tetragonal MnRe<sub>3</sub>Ga<sub>4</sub>Si<sub>4</sub> [I4mm] was studied in PBEsol, where its shear modulus (Hill average) equals 150.0 GPa, its Young's modulus (Hill average) equals 362.5 GPa, its highest zone-centre vibration of the computed cell equals 444.0 cm⁻¹, its energy of mixing from ReGaSi and MnGaSi in the P4/nmm structure equals 17.04 meV/atom, its Poisson's ratio (Hill average) equals 0.209 and its longitudinal speed of sound in a polycrystal equals 6.224 km/s.
Within vdW-DF-cx, orthorhombic BaMnNiSbAs [C222<sub>1</sub>] (remark: doubtful: it includes the strain energy of another functional's geometry) is found to have an energy of mixing from BaMnNiAs2 and BaMnNiSb2 in the I-4m2 structure of 10.02 meV/atom.
trigonal SrZnBiH [P3m1] was studied in PBEsol, where its volume equals 21.7 Å³/atom.
monoclinic Au<sub>2</sub>AsPO<sub>8</sub> [C2] was studied in WC (remark: doubtful: it relaxed to a cell whose proportions differ from the given one's by over 8%), where its energy of mixing from AuPO4 and AuAsO4 in the C2/c structure equals 5.203 meV/atom.
Within LDA, cubic NiSi<sub>2</sub> [Fm-3m] (+4.5% shear strain between [110] and [001]) is found to have a lowest optical phonon at the zone centre (negative if imaginary) of 294.0 cm⁻¹.
monoclinic Sr<sub>2</sub>MgAlIn<sub>2</sub> [Cm] (+0.75% uniaxial strain along [010]) was studied in r2SCAN, where its volume equals 29.0 Å³/atom.
Within r2SCAN, KNaBaSn [F-43m] is found to have a volume of 35.7 Å³/atom.
tetragonal LiZnPO<sub>4</sub> [I-4] was studied in PBEsol (remark: without LO-TO splitting), where its top optical phonon equals 1005 cm-1.